Calculated properties

| Crystal | Symmetry | Functional | Remark | Lattice constant a [Å] | Lattice constant c [Å] |
|---|---|---|---|---|---|
| tetragonal BaMnGa$_{3}$ | No. 123 | r²SCAN | doubtful: the k-mesh, or the interpolation on it, may be too coarse | 4.831 | 4.820 |